With rev-vdW-DF2, we obtain for H in place of one Ta atom 1.2 Å below the Si-terminated TaSi2(10-12) surface (H sits at the side of the vacancy, whose formation is included) (remark: this method missed its lab check on pure metals; metastable, as the impurity lies lower away from the site) an E_sub(H_Ta), references ½ H₂ gas and solid Ta of 2.52 eV and a segregation energy ΔE_seg referenced to a like site 4.2 Å beneath the surface (negative values favour this site) of -1.42 eV.